Simulation summary

Crystal, Space group, System, Functional, Strain normal to the (001) plane [%]
MoCr7, I4/mmm, +2% biaxial strain in the (001) plane, r2SCAN meta-GGA, -1.081
chalcopyrite ZnGeAs2, I-42d, +3.6% biaxial strain in the (001) plane, r2SCAN meta-GGA, -3.389
Ti4ZrN4, I4/m, -4.5% isotropic strain within the (001) plane, r2SCAN meta-GGA, 3.989
CsRbCaCl4, I4mm, +2.4% isotropic strain within the (001) plane, r2SCAN meta-GGA, -1.146
InGaAsSb, P4mm, +0.75% biaxial strain in the (001) plane, r2SCAN meta-GGA, -0.435
Na3InI2Cl4, P-1, +3% isotropic strain within the (001) plane, HSE06 hybrid DFT, -2.191
CaMgZn2Al, I-4m2, -0.75% isotropic strain within the (001) plane, r2SCAN meta-GGA, 0.623
BaSrCuO2Se, I4/mmm, +1% isotropic strain within the (001) plane, r2SCAN meta-GGA, -0.519